DFT results

When molecular O2 trapped interstitially in an amorphous In/Ga/Zn oxide, In:Ga:Zn = 4:1:1 (site bordering a void, geometry at charge 0: spin-triplet O2, both O atoms without metal bonds) is calculated with r²SCAN (remark: a learned potential made the glass; not checked against measurements, and a related check on crystals missed; one site in one model), the U_eff is -0.17 eV. We ran HSE on N on O's site in amorphous InGaZnO4 of low density (5.53 g/cm³) (at an O site originally bonded to Zn at 2.07 Å, In at 2.09 Å, In at 2.15 Å, Zn at 2.17 Å) (remark: a learned potential made the glass; not checked against measurements, and a related check on crystals missed; a single hole may be bound too weakly; one site in one model) and found that its U_eff is 0.79 eV. We ran TASK on V_Ge near the interface of a pseudomorphic Si0.75Ge0.25 epilayer on Si(001) (distance from interface 1 into Si0.75Ge0.25 = 0.7 Å, 4 bonds to Si) (remark: one site in one model; a nearby site is lower; a lower state of another sort isn't counted; the same calculation in HSE06 missed its lab check) and found that its effective U for charge state +1 is 0.01 eV. When a peroxide defect formed by hole self-trapping (charge state +2) in amorphous In-Ga-Zn-O (In:Ga:Zn = 1:2:1) (on atoms within a few Å of an O site at the VBM, initially bonded to Ga (1.78 Å), Zn (1.96 Å) and In (2.02 Å)) is calculated with HSE06 (relaxed in HSE06) (remark: a learned potential made the glass; not checked against measurements, and a related check on crystals missed; one site in one model; includes a lasting rearrangement of the glass), the U_eff is -0.66 eV. When interstitial H near the SiO2/Si(110) interface (1.5 Å deep in the Si from interface 1, bonds to 2 Si at charge +1 vs. 1 Si at charge -1) is calculated with HISS (remark: one site in one model; its depth differs with its charge; the same calculation in HSE06 missed its lab check), the effective U for charge state 0 is -0.46 eV. We ran r²SCAN on near-interfacial V_O in a stack of nitrided SiO2 on the polar basal planes of 4H-SiC (0.6 Å into the amorphous SiO2 from interface 2, the C face, (000-1), of 4H-SiC against nitrided SiO2, at a site bonded to 1 C + 1 Si) (remark: one site in one model; the same calculation in HSE06 missed its lab check) and found that its effective U for charge state -1 is 1.44 eV. When the O-site N dopant in amorphous InGaZnO (In/Ga/Zn = 2/1/2) (site: O, original bonds: O–Ga 1.82 Å, O–Ga 1.85 Å, O–Zn 1.98 Å) is calculated with r²SCAN (remark: a learned potential made the glass; not checked against measurements, and a related check on crystals missed; a single hole may be bound too weakly; one site in one model), the U_eff is 0.45 eV. We ran HISS on the H interstitial at the a-SiO2/a-InGaZnO4 interface, structural model 2 (distance to interface 2 = 0.4 Å, in a-SiO2, CN(O) = 1 at q = +1, CN(Zn) = 1 at q = -1) (remark: one site in one model; the H stays a proton, with its electrons on the stack's own atoms; its depth differs with its charge; the same calculation in HSE06 missed its lab check) and found that its effective U for charge state 0 is -2.87 eV. When an O vacancy near the interface of Al2O3 on Ge(001) (3.5 Å into the amorphous Al2O3 from interface 1, the upper (001) face of Ge against Al2O3, at a site bonded to 3 Al) is calculated with HISS (remark: one site in one model; includes a wider rearrangement of the stack; not converged with the cell's size; a lower structure may be missing; the same calculation in HSE06 missed its lab check), the effective U for charge state +1 is -1.98 eV. When N on O's site in amorphous In-Ga-Zn oxide (In:Ga:Zn = 1:1:4) (at an O site originally bonded to Zn at 1.87 Å, Zn at 1.92 Å, Zn at 1.93 Å, In at 2.24 Å) is calculated with HSE (remark: a learned potential made the glass; not checked against measurements, and a related check on crystals missed; a single hole may be bound too weakly; one site in one model), the U_eff is -0.09 eV. We ran HSE on N-doped amorphous In-Ga-O (one N_O, In:Ga = 3:1) (O site originally coordinated by Ga (1.95 Å) and three In (2.14, 2.26 and 2.45 Å)) (remark: a learned potential made the glass; not checked against measurements, and a related check on crystals missed; a single hole may be bound too weakly; one site in one model) and found that its U_eff is -0.26 eV. When a single O vacancy in the near-interface region of an amorphous Al2O3/(-201)-oriented β-Ga2O3 structure (layer: amorphous Al2O3, distance from interface 2: 2.6 Å, bonded atoms: 3 Al) is calculated with HISS (remark: one site in one model; includes a wider rearrangement of the stack; not converged with the cell's size; a lower structure may be missing; the same calculation in HSE06 missed its lab check), the effective U for charge state +1 is -1.04 eV. When interstitial O in amorphous In-Zn oxide (In:Zn = 1:5) (at a site where it rests at charge 0 as a peroxide ion, with O bonded to In at 2.19 Å, Zn at 2.32 Å, and O bonded to Zn at 1.99 Å, Zn at 2.02 Å, In at 2.34 Å) is calculated with HSE (remark: a learned potential made the glass; not checked against measurements, and a related check on crystals missed; a single hole may be bound too weakly; one site in one model; includes a lasting rearrangement of the glass), the U_eff is -0.07 eV. We ran r²SCAN on molecular O2 trapped interstitially in an amorphous In/Ga/Zn oxide, In:Ga:Zn = 2:1:3 (mean of void-adjacent sites) (remark: a learned potential made the glass; not checked against measurements, and a related check on crystals missed) and found that its U_eff is 0.03 eV. We ran HISS on the O-site N dopant in amorphous InGaZnO (In/Ga/Zn = 4/2/3) (at an O site with original In–O bond lengths of 2.07, 2.10 and 2.17 Å) (remark: a learned potential made the glass; not checked against measurements, and a related check on crystals missed; a single hole may be bound too weakly; one site in one model) and found that its U_eff is 0.53 eV. When an O vacancy in the near-interface region of crystalline monoclinic HfO2(001) on amorphous SiO2 (interface 2, 3.5 Å deep in monoclinic HfO2, 3 bonds to Hf) is calculated with HISS (remark: one site in one model; the same calculation in HSE06 missed its lab check), the effective U for charge state -1 is 0.08 eV. We ran r²SCAN on O_i defect in amorphous In-Ga-Zn oxide, cation ratio In:Ga:Zn = 10:1:1 (where, in charge state 0, a peroxide bond joins an O lying 2.12 Å from In and 2.15 Å from Ga to an O lying 2.17 and 2.18 Å from two In atoms) (remark: a learned potential made the glass; not checked against measurements, and a related check on crystals missed; a single hole may be bound too weakly; one site in one model; a lower form of another sort isn't counted) and found that its U_eff is -0.40 eV. We ran TASK on near-interface oxygen vacancy in a-Al2O3/a-InGa3Zn2O8 (layer: amorphous Al2O3, distance from interface 1: 3.0 Å, bonded atoms: 3 Al) (remark: one site in one model; a nearby site is lower; a lower state of another sort isn't counted; a lower structure may be missing; the same calculation in HSE06 missed its lab check) and found that its effective U for charge state +1 is -0.25 eV. We ran HISS on near-interface oxygen vacancy in a-HfO2/a-In2O3 (layer: amorphous In2O3, distance from interface 2: 6.5 Å, bonded atoms: 4 In) (remark: one site in one model; not converged with the cell's size; a lower structure may be missing; the same calculation in HSE06 missed its lab check) and found that its effective U for charge state +1 is -0.73 eV. When S on O's site near the interface of amorphous Al2O3 on monolayer MoS2 (1.0 Å into the amorphous Al2O3 from interface 1, at a site bonded to 3 Al) is calculated with TASK (remark: one site in one model; includes a wider rearrangement of the stack; not converged with the cell's size; the same calculation in HSE06 missed its lab check), the effective U for charge state +1 is -0.35 eV. We ran r²SCAN on interstitial O in amorphous Ga-Zn oxide (Ga:Zn = 1:2) (at a site where it rests at charge 0 as a peroxide ion, with O bonded to Zn at 1.97 Å, Ga at 2.21 Å, Zn at 2.24 Å, and O bonded to Zn at 1.93 Å, Zn at 2.00 Å) (remark: a learned potential made the glass; not checked against measurements, and a related check on crystals missed; a single hole may be bound too weakly; one site in one model; includes a lasting rearrangement of the glass) and found that its U_eff is -0.20 eV. We ran DD-PBE0 on an interstitial O2 molecule in a-InZnO with In:Zn = 2:1 (site bordering a void, geometry at charge 0: spin-triplet O2, both O atoms without metal bonds) (remark: a learned potential made the glass; not checked against measurements, and a related check on crystals missed; one site in one model) and found that its U_eff is 0.60 eV. When O interstitial in an amorphous In-Zn mixed oxide (In:Zn = 5:1 by moles of metal) (site whose relaxed q = 0 state is a peroxy group, bonds in Å: first O to Zn 1.95 and In 2.36, second O to Zn 2.12 and In 2.15) is calculated with HSE (remark: a learned potential made the glass; not checked against measurements, and a related check on crystals missed; a single hole may be bound too weakly; one site in one model), the U_eff is -1.42 eV. We ran r²SCAN on a peroxide defect formed by hole self-trapping (charge state +2) in amorphous In-Ga-Zn-O (In:Ga:Zn = 1:3:6) (on atoms up to a few Å from a valence-band-edge O atom initially bound to Zn (1.87 Å), Zn (1.91 Å) and Zn (1.92 Å)) (remark: a learned potential made the glass; not checked against measurements, and a related check on crystals missed; a single hole may be bound too weakly; one site in one model; the holes would rather be in the valence band) and found that its U_eff is 0.89 eV.